Cd1 O2 Zn1 [R3m, #160] was studied in r2SCAN meta-GGA, where its K$_0$ equals 121 GPa. Within SevenNet-0 (machine-learned potential), ZrTi2MoSi8 [C222] is found to have a K$_0$ of 148 GPa. As1 Ga4 P2 Sb1 [R3m, #160] (on the lattice of In4P2AsSb) was studied in GFN1-xTB (tight binding), where its K$_0$ equals 27 GPa. Al3 As1 Ga3 P5 [P1, #1] was studied in GFN1-xTB (tight binding), where its K$_0$ equals 63 GPa.